Computed values

- CLu3Pb in Pm-3m: PBEsol DOS within ~0.2 eV of E_F 0.423 states/eV per atom, G_VRH 69.51 GPa, E_Hill 166.3 GPa, c11 201.6 GPa, c12 36.11 GPa, c44 61.88 GPa
- Ta4NbC4 in I4/m: PBEsol volume 12 Å³ per atom
- F6GaTl in R-3: r2SCAN electron effective mass 0.57 m0
- Ge2H6O2S in Cmcm, -0.75% uniaxial strain along [010]: TPSS electron effective mass 0.82 m0
- Al7AsP3Sb3 in Imm2: PBEsol DOS within ~0.4 eV of E_F 0.355 states/eV per atom
- BaH3In3Ra2Si3 in R3: PBEsol formation enthalpy -0.3 eV atom⁻¹
- Ga3Nb4 in P6/mmm: PET-OMAD-S (machine-learned potential) volume 16 Å³ per atom
- Co4Ni2Pd in R3m: PBEsol formation enthalpy 0.1 eV atom⁻¹
- B4Mg in Pnma, +1.2% (001) biaxial strain: r2SCAN electron effective mass 0.44 m0
- BFe2Ni in I-4, uniaxial strain ε = +3% along [100]: r2SCAN lattice parameter c 4.211 Å, ρ_calc 7.729 g/cc, mean nearest-neighbor separation 2.133 Å, shortest center-to-vertex distance in the Ni coordination polyhedron 2.106 Å, maximum first-shell bond length around nickel 2.749 Å, mean transverse strain ε_trans -1.053 %
- Co4Ge3Ti in I4/mmm, +2.4% (001) biaxial strain: PBEsol+DMFT long-time d-shell moment in the paramagnet (maximum over sites) 0.365 Bohr magnetons, maximum instantaneous local moment of a d shell 1.580 Bohr magnetons, mass enhancement factor 1.611
- CuErO3 in R-3c: HSE06 (remark: not the ground state) DOS within ~0.2 eV of E_F 0.187 states/eV per atom, near-E_F spin polarization 9.02 %, largest local spin magnetic moment μ_spin 2.964 Bohr magnetons
- Cu6TiY2 in P6/mmm: PET-OMat-S (machine-learned potential) lowest Γ-point phonon frequency excluding acoustic modes (imaginary reported as negative) 86.11 cm⁻¹
- B2Ba2O6Zn in R-3m: PBEsol formation enthalpy -2.6 eV atom⁻¹
- HfReS2Se2 in P-3m1: r2SCAN+rVV10 (remark: doubtful) c44 13.31 GPa, VRH Poisson's ratio -0.068
- scheelite-type CaO4Se, lattice fixed to that of CaMoO4: SCAN (remark: doubtful) directional harmonic mean hole mass ⟨1/m_h*⟩⁻¹ 6.151 m0